Computed values

PdCu2In2 [R-3m]
functional: DFT (r2SCAN)
calculated VBM–CBM gap: 0.0 eV